Simulation summary

| crystal | symmetry | theory | formation energy from the elements [eV per atom] |
|---|---|---|---|
| BeSnBi2 | P3m1 | r²SCAN+rVV10 | 0.10 |